First-principles data

| Compound | Symmetry | Case | Functional | Remark | Result |
|---|---|---|---|---|---|
| Mg2CdZnO4 | P3m1 | (11-20) surface, 8.2 Å film | PBE0@PBE | - | E$_{vac}$ − E$_{CBM}$ 3.29 eV |
| WNb2 | P-3m1 | neutral W vacancy, under +1% of biaxial strain in the (0001) plane ({111} on the underlying cubic axes), 27-atom cell, W-rich | r2SCAN | doubtful: it includes the strain energy of another functional's geometry | formation energy 4.03 eV |
| Ti2Zr3N5 | Immm | - | revPBE | - | formation energy per atom -1.79 eV atom⁻¹ |
| Sc$_3$GaO$_6$ | R3, No. 146 | - | SevenNet-0+D3(BJ) (machine-learned potential) | - | average volume per atom 11.3 Å³/atom |